{"formula": "rhombohedral Lu1 O3 Y1", "sg": "R3c, rhombohedral", "xc": "PBEsol", "minimum optical phonon frequency ω_min at the Γ point (imaginary modes negative) [cm^-1]": 125.0}